Calculated properties

At the DFT-r2SCAN level, the (311) surface of cubic Al2 Pd1 in Fm-3m (8.9 Å thick film) shows an average nearest-neighbour interatomic distance of 2.497 Å, a distance between the top and bottom atomic planes of the slab of 7.675 Å and a shortest interatomic distance d_min of 2.453 Å.
According to DFT-PBEsol, the (11-20) surface of Ge5Si2C in P3m1 (7.5 Å film) has an average nearest-neighbour interatomic distance of 2.238 Å, a distance between the top and bottom atomic planes of the slab of 6.955 Å and a shortest interatomic distance d_min of 1.847 Å.
At the DFT-PBE level, the (010) surface of orthorhombic ordered Sn0.5Ge0.5N in Ima2 (7.8 Å thick film) shows an average nearest-neighbour interatomic distance of 1.924 Å, a distance between the top and bottom atomic planes of the slab of 5.964 Å and a shortest interatomic distance d_min of 1.749 Å.
At the DFT-PBE level, the (010) surface of orthorhombic Cd1 Hg1 Te3 Zn1 in Imm2 (9.2 Å thick film) shows an average nearest-neighbour interatomic distance of 2.731 Å, a distance between the top and bottom atomic planes of the slab of 7.393 Å and a shortest interatomic distance d_min of 2.623 Å.
According to DFT-PBE, the (001) surface of monoclinic Co2 Cu1 in C2/m (11.3 Å thick film) has an average nearest-neighbour interatomic distance of 2.425 Å, a distance between the top and bottom atomic planes of the slab of 9.507 Å and a shortest interatomic distance d_min of 2.363 Å.
At the DFT-PBE level, the (11-20) surface of trigonal ordered CdS0.5Se0.5 in P3m1 (6.4 Å thick film) shows an average nearest-neighbour interatomic distance of 2.546 Å, a distance between the top and bottom atomic planes of the slab of 4.732 Å and a shortest interatomic distance d_min of 2.481 Å.
At the DFT-PBE level, the (100) surface of Pd2GeSi in Pmn21 (5.2 Å film) shows an average nearest-neighbour interatomic distance of 2.438 Å, a distance between the top and bottom atomic planes of the slab of 3.363 Å and a shortest interatomic distance d_min of 2.390 Å.
According to DFT-PBEsol, the (110) surface of B2 TiZn in Pm-3m (13.2 Å thick film) has an average nearest-neighbour interatomic distance of 2.682 Å, a distance between the top and bottom atomic planes of the slab of 11.42 Å and a shortest interatomic distance d_min of 2.657 Å.
According to DFT-PBE, the (111) surface of NiSi2 in Fm-3m (12.6 Å film) has an average nearest-neighbour interatomic distance of 2.336 Å, a distance between the top and bottom atomic planes of the slab of 10.76 Å and a shortest interatomic distance d_min of 2.317 Å.
According to DFT-PBE, the (001) surface of orthorhombic Co1 Si1 Ti1 in Pnma (6.9 Å thick film) has an average nearest-neighbour interatomic distance of 2.366 Å, a distance between the top and bottom atomic planes of the slab of 5.625 Å and a shortest interatomic distance d_min of 2.256 Å.
According to DFT-PBE, the (11-20) surface of EuGe2-type CaSi2 (9.7 Å thick film) has an average nearest-neighbour interatomic distance of 2.631 Å, a distance between the top and bottom atomic planes of the slab of 8.222 Å and a shortest interatomic distance d_min of 2.367 Å.
At the DFT-r2SCAN level, the (010) surface of monoclinic Al2 As1 N1 in Cm (5.4 Å thick film) shows an average nearest-neighbour interatomic distance of 1.972 Å, a distance between the top and bottom atomic planes of the slab of 4.487 Å and a shortest interatomic distance d_min of 1.773 Å.
According to DFT-PBEsol, the (110) surface of CsCl-type MgLi (9.7 Å thick film) has an average nearest-neighbour interatomic distance of 2.953 Å, a distance between the top and bottom atomic planes of the slab of 7.744 Å and a shortest interatomic distance d_min of 2.938 Å.
At the DFT-PBE level, the (010) surface of monoclinic Ge2 Ni1 Pd1 in P2_1/m (3.6 Å thick film) shows an average nearest-neighbour interatomic distance of 2.379 Å, a distance between the top and bottom atomic planes of the slab of 2.971 Å and a shortest interatomic distance d_min of 2.326 Å.
According to DFT-PBEsol, the (11-20) surface of trigonal C1 N2 V2 Zr1 in P3m1 (4.5 Å thick film) has an average nearest-neighbour interatomic distance of 1.994 Å, a distance between the top and bottom atomic planes of the slab of 3.193 Å and a shortest interatomic distance d_min of 1.904 Å.
According to DFT-PBEsol, the (100) surface of delta-Ni2Si (9.8 Å thick film) has an average nearest-neighbour interatomic distance of 2.288 Å, a distance between the top and bottom atomic planes of the slab of 9.014 Å and a shortest interatomic distance d_min of 2.250 Å.